DFT results

Within DFT-PBEsol, RhIr5Si4 [C2/m, monoclinic] (biaxially strained by +1.2% in the (001) plane) is found to have a volume per atom of 14.2 Å^3/atom.